Al5GaP4Sb2 (space group P1), point defect S_Sb (next to 4 Al), 1 out of 4 / PET-MAD-S 1.6 (machine-learned potential) / substitution energy: -1.7 eV
Mo2SSe3 (space group P3m1), point defect I_Se (site 3 of 3), 1 out of 12 / LDA (remark: doubtful: it includes the strain energy of another functional's geometry) / substitution energy: 1.3 eV
Ge3N8Si3 (space group Imm2), point defect Al_Ge (4-fold site), 1 out of 6 / SCAN (remark: doubtful: it includes the strain energy of another functional's geometry) / substitution energy: -1.1 eV
Ga3InSe4 (space group P3m1), point defect Zn_Ga (site 3 of 3), 1 out of 12 / PET-OMat-S+D3(BJ) (machine-learned potential) / substitution energy: 0.5 eV
AlAs3In2 (space group I-4m2), point defect Si_Al, 1 out of 5 / GGA-PBE / substitution energy: 1.7 eV
Al2Ir (space group P4/mmm), point defect Ag_Ir, 1 out of 8 / r²SCAN / substitution energy: 3.2 eV
CoNi3Si8 (space group Pm-3m), point defect Au_Ni, 1 out of 6 / PET-OMat-S (machine-learned potential) / substitution energy: 2.2 eV
CdO2Zn (space group P3m1), point defect Al_Zn (site 2 of 2), 1 out of 8 / GGA-PBE / substitution energy: -3.3 eV
C2GeSi2Sn (space group Cm), point defect B_Si, 1 out of 10 / GGA-PBEsol / substitution energy: 0.6 eV
SnPtSe4 (space group P-3m1), Cr substituting for Pt, 1 in 4 / rVV10 / substitution energy: 0.2 eV
B2C2Y (space group P4/mbm), point defect Ta_Y, 1 out of 8 / rev-vdW-DF2 (remark: doubtful: it includes the strain energy of another functional's geometry) / substitution energy: 3.5 eV
zinc-blende GeSn, point defect Al_Sn, 1 out of 16 / GGA-PBEsol / substitution energy: 0.1 eV
Al2PSb (space group R3m), Si substituting for Sb, 1 in 7 / GGA-PBEsol / substitution energy: 0.6 eV
Mg4SeTe3 (space group P-4m2), P substituting for Se, 1 in 4 / SevenNet-0 (machine-learned potential) / substitution energy: 1.8 eV
PtS4Sn (space group P-3m1), point defect As_S (next to 3 Pt), 1 out of 16 / PET-OMat-S+D3(BJ) (machine-learned potential) / substitution energy: 0.8 eV
AlGaO3 (space group Cm), point defect Ti_Al (6-fold site), 1 out of 6 / PET-OMat-S (machine-learned potential) / substitution energy: 0.4 eV
Al3AsInSb3 (space group R3m), point defect Hg_In, 1 out of 4 / vdW-DF2 (remark: doubtful: it includes the strain energy of another functional's geometry) / substitution energy: 0.6 eV
HfO8Si2Sn (space group I-4m2), point defect In_Si (site 1 of 2), 1 out of 6 / GGA-PBEsol / substitution energy: 7.6 eV
Al5As6Ga (space group P3m1), point defect Zn_Al (site 4 of 5), 1 out of 15 / GGA-PBE / substitution energy: 1.2 eV
GeSi4 (space group R-3m), Sb substituting for Si (site 3 of 4), 1 in 32 / MACE-MPA-0 (machine-learned potential) / substitution energy: 0.6 eV
Zn6S2Se3Te (space group P3m1), Sb substituting for Se (site 1 of 3), 1 in 9 / r2SCAN+D4 (remark: doubtful: it includes the strain energy of another functional's geometry) / substitution energy: 2.7 eV
hafnium titanate (space group I-4m2), point defect Ta_Ti, 1 out of 5 / GGA-PBE / substitution energy: 0.6 eV
Hg3S2Te (space group C2), point defect As_S, 1 out of 8 / PBE+D3(BJ) / substitution energy: 1.2 eV
NbMoSe2Te2 (space group P-6m2), Ta substituting for Nb, 1 in 4 / r²SCAN (remark: doubtful: it includes the strain energy of another functional's geometry) / substitution energy: 0.1 eV
BiSbSeTe2 (space group R3m), point defect Ge_Sb, 1 out of 7 / PBE+D3 (remark: doubtful: it includes the strain energy of another functional's geometry) / substitution energy: 0.4 eV
Bi2GeSb2Te7 (space group P-3m1), point defect I_Te (next to 3 Ge and 3 Sb), 1 out of 21 / r²SCAN (remark: doubtful: it includes the strain energy of another functional's geometry) / substitution energy: 0.1 eV
CHfN2Nb2 (space group P-3m1), point defect Zr_Hf, 1 out of 4 / PET-OMat-S (machine-learned potential) / substitution energy: 0.1 eV
NbS2Se2W (space group P3m1), point defect P_Se (next to 3 Nb), 1 out of 8 / PET-MAD-S 1.6 (machine-learned potential) (remark: doubtful: it includes the strain energy of another functional's geometry) / substitution energy: 1.3 eV
CHfN3Zr3 (space group R3m), point defect S_N (site 2 of 3), 1 out of 12 / SevenNet-l3i5 (machine-learned potential) / substitution energy: 1.4 eV
potassium hexafluoroplatinate (space group #164), K-site Rb, sublattice concentration 1/12 / LDA (remark: doubtful: it includes the strain energy of another functional's geometry) / substitution energy: 0.0 eV
Ta2W (space group P4/mmm), Ta-site vanadium (next to 8 Ta), 1 out of 16 / PET-MAD-S 1.6 (machine-learned potential) / substitution energy: 0.1 eV
AlGa2N4Sc (space group P-42m), point defect Ge_Sc, 1 out of 4 / PET-OMat-S+D3(BJ) (machine-learned potential) / substitution energy: 2.3 eV